Computed values

crystal & symmetry & functional & remark & energy of mixing from NiRu4 and NiCo4 in the I4/mmm structure [meV/atom] \\
\hline
orthorhombic NiCo3Ru & Cmcm & r²SCAN & doubtful: it includes the strain energy of another functional's geometry & 100.7 \\